First-principles data

At the r2SCAN level, LuTa3O9 [Pnma] (at 300 K) shows a lattice component of thermal conductivity (κl) of 4.1 W/(m K), a lattice thermal conductivity without isotope scattering of 4.1 W/(m K), a lattice thermal conductivity at a grain size of 100 nm of 3.2 W/(m K), a phonon thermal diffusivity of 1.5 mm²/s, a constant-volume heat capacity of 2.70 MJ/(m³ K) and a specific-heat-weighted anharmonic phonon linewidth in percent of frequency of 2.4.
According to r2SCAN, 4H-zinc sulfide (at 300 K) has a lattice component of thermal conductivity (κl) of 31 W/(m K), a lattice thermal conductivity without isotope scattering of 34 W/(m K), a lattice thermal conductivity at a grain size of 100 nm of 9.4 W/(m K), a phonon thermal diffusivity of 16 mm²/s, a constant-volume heat capacity of 1.91 MJ/(m³ K) and a specific-heat-weighted anharmonic phonon linewidth in percent of frequency of 1.8. When ZnS (phase not stated) is measured, the thermal conductivity is 0.27 W/(cm K) (300 K, pulse method).
At the r2SCAN level, Pr4NS3Cl3 [P6_3mc] (at 300 K) shows a lattice component of thermal conductivity (κl) of 0.64 W/(m K), a lattice thermal conductivity without isotope scattering of 0.64 W/(m K), a lattice thermal conductivity at a grain size of 100 nm of 0.56 W/(m K), a phonon thermal diffusivity of 0.40 mm²/s, a constant-volume heat capacity of 1.58 MJ/(m³ K) and a specific-heat-weighted anharmonic phonon linewidth in percent of frequency of 6.3.
According to r2SCAN+rVV10, LaScSe3 [Pnma] (at 300 K) has a lattice component of thermal conductivity (κl) of 1.6 W/(m K), a lattice thermal conductivity without isotope scattering of 1.6 W/(m K), a lattice thermal conductivity at a grain size of 100 nm of 1.4 W/(m K), a phonon thermal diffusivity of 0.99 mm²/s, a constant-volume heat capacity of 1.63 MJ/(m³ K) and a specific-heat-weighted anharmonic phonon linewidth in percent of frequency of 1.8.